Calculated properties

[r2SCAN on HSE06 geometries] diamond-cubic Ge in Fd-3m, interstitial Zn, at the measured lattice, charge +1, spin 1/2, about Td symmetry, nucleus: Ge with 4 Ge at 2.45 to 2.51 Å and 1 Zn at 2.87 Å, 2.87 Å from the atom with the most spin, mean of 6 alike (remark: probably depends on the cell's size): net spin within the atom's Voronoi cell = 0.010 electrons
[LC-ωPBE-D3(BJ)/SMD//B3LYP-D4] oxidation of the Ge–Ge bond in the germanium cluster model Ge(OH)₂F–GeH₃ by peracetic acid in aqueous solution, 3 further explicit waters, etchant at 1 mol/L, a second alternative to the lowest path found, multistep oxidation (remark: this method missed its lab check; ωB97M-V's barriers for Ge and SiGe are far above those from measured etch rates): ΔG‡ at 25 °C (maximum rise in G from the reactants or any prior minimum) = 137.3 kJ mol⁻¹
[r2SCAN on HSE06 geometries] β-gallium oxide, complex of gallium-site indium and a gallium monovacancy, charge -1, spin 1, on the Ga site with 4 O at a mean 1.84 Å and the Ga site with 6 O at a mean 2.00 Å, about Cs symmetry, nucleus: Ga with 6 O at 1.97 to 2.00 Å, part of the defect, 3.78 Å from the atom with the most spin (remark: the isotropic part lacks core polarization; in a test radical the isotropic part was over 25% off the all-electron value): ⁶⁹Ga isotropic hyperfine coupling = -4.44 MHz, dipolar hyperfine coupling T(⁶⁹Ga) (A∥ = A_iso + 2T) = 0.37 MHz
[G0W0@ωB97X-D3(BJ)//ωB97X-D3(BJ)] gaseous MoCl(CO)4, name: tetracarbonylchloromolybdenum (remark: not checked against measurements): negative of the energy of occupied level 19 relative to vacuum, counted from the highest, degenerate levels grouped = 35.9 eV
[r2SCAN] amorphous multicomponent oxide with In, Ga and Zn cations in a mole ratio of 1:1:2, O atom (bonded to 2 Ga and 1 Zn; 1.67 Å from the defect) at interstitial H (charge -1; as a hydroxyl; nearest metals Zn at 2.4 Å, Zn at 2.5 Å, Zn at 2.5 Å, Ga at 2.5 Å and Zn at 2.9 Å) (remark: not checked against measurements; a learned potential made the glass; it may ionize in a larger cell; metals trap two of the electrons, and in HSE06 such forms are almost never as stable as charge +1; without the cell's charged background, about 0.2 eV higher per unit of positive charge; with the core hole its sign may differ): initial-state O 1s core-level binding energy shift relative to the O average in the defect-free film = 0.61 eV, ΔEB(O 1s, initial state) with respect to the same site in the defect-free cell = 0.47 eV
[RPBE on rescaled rev-vdW-DF2 geometries] sub-surface interstitial H below Ni(100) in its ferromagnetic state, 1.8 H atoms/nm², most stable site 2.15 to 4.3 Å deep (remark: the same calculation in rev-vdW-DF2 missed its lab check on pure metals): relative energy vs. surface H = 0.55 eV
[r2SCAN] amorphous In-Ga-Zn oxide (In:Ga:Zn = 3:2:1), Ga atom (bonded to 4 O; 3.16 Å from the defect) at interstitial H (charge +1; as a hydroxyl; nearest metals Zn at 2.4 Å, In at 2.6 Å, Zn at 2.8 Å, Ga at 3.2 Å and Ga at 3.4 Å) (remark: not checked against measurements; a learned potential made the glass; without the cell's charged background, about 0.2 eV higher per unit of positive charge; with the core hole its sign may differ): initial-state Ga 1s core-level binding energy shift relative to the Ga average in the defect-free film = -0.20 eV, ΔEB(Ga 1s, initial state) with respect to the same site in the defect-free cell = -0.23 eV
[DD-r2SCAN] β-silicon nitride in P6₃/m, no. 176, complex of silicon-site boron and silicon-site carbon, net spin 1 μB at charge 0 and 0 μB at charge -1, in a metastable form at charge -1 (remark: the pair isn't bound at some charges; such values missed their lab check): Eem for electron capture at q = 0 (vertical, if radiative) = 3.66 eV, vertical optical transition energy for electron ionization at q = -1 = 5.61 eV, classical (Franck-Condon) emission energy for radiative hole capture at charge -1 = 1.34 eV, vertical excitation energy from the VBM to the defect level, initial charge state 0 = 3.29 eV